Ta2MoN3 (R32) by TPSS -> volume 10.7 Å³/atom
Ba2CuZn (R3m), at 3 GPa by MS-PBEl -> volume 32.5 Å³/atom
InB3Sb2As2 (Amm2) by LDA -> volume 18.7 Å³/atom
CaN₂Cl₂ (C2/m), +1.6% (001) biaxial strain by r2SCAN+rVV10 -> volume 25.9 Å³/atom
half-Heusler PtMgSb (F4̄3m), -0.5% (110) biaxial strain by GGA-PBEsol -> volume 20.5 Å³/atom
Al₃Ru₄Ti (I4/mmm) by MACE-MPA-0 (machine-learned potential) -> volume 13.9 Å³/atom
Na₃PS₃ (R3m) by r²SCAN -> volume 21.8 Å³/atom
ZnCd₄S₂Se₃ (Imm2) by r2SCAN+SOC -> volume 26.0 Å³/atom